Computed values

* bare Si(001) slab with the (2×1) reconstruction, band of the symmetric Ge-H stretch of GeH3 bonded to Ge (one mode per cell) at the reacting site after the step GeH4(g) → GeH3* + H* (at neighbouring atoms of two dimers in one row (bare Ge and bare Ge)), cell covering 2.4 square nanometres: PBEsol (remark: not checked against measurements; the product may have lower forms; rough, from few k-points) infrared intensity (per cell, summed over both in-plane directions) 34 km/mol
* low-cristobalite SiO2(101) (single-silanol coverage: 4.9 nm⁻²), band of the C-H stretch of CH bonded to two C and Ru (5 modes per cell) at the reacting site after the step O-H* + RuCp2 → O-Ru(C5H5)* + CpH, cell covering 1.6 square nanometres: PBEsol (remark: not checked against measurements; the product may have lower forms) infrared intensity (per cell, field normal to the surface) 4.3 km/mol
* β-Si3N4(0001) with 6.0 NH2 and 6.0 NH per nm², band of the C-H stretch of CH bonded to two C and Hf (8 modes per cell) at the reacting site after the step N-H* + Hf(MeCp)2Me(OMe) → N-Hf(MeCp)2(OMe)* + CH4, 1.5 nm² cell: PBEsol (remark: not checked against measurements; the product may have lower forms) infrared intensity (per cell, field normal to the surface) 11 km/mol
* amorphous Al2O3 surface with 7.2 OH groups per nm², band of the O-H stretch of hydrogen-bonded OH bonded to three Al (one mode per cell), cell covering 1.1 square nanometres: PBEsol (remark: not checked against measurements; one small patch, and a learned potential made the glass) infrared intensity (per cell, field normal to the surface) 2.5 km/mol